First-principles data

| Crystal | Symmetry | Case | Theory | Remark | Result |
|---|---|---|---|---|---|
| tetragonal Ti3Rh2Cl18 | I4122 | (001) slab | r²SCAN | on (001), next to Cl and Rh | barrier to splitting adsorbed H2 in r2SCAN 0.22 eV; transition-state energy for splitting H2 in r2SCAN -0.39 eV; energy of H2's fragments side by side in r2SCAN -1.03 eV |
| CuHf3S6 | P31m | - | r²SCAN | - | shear modulus 33 GPa; Young's modulus 83 GPa |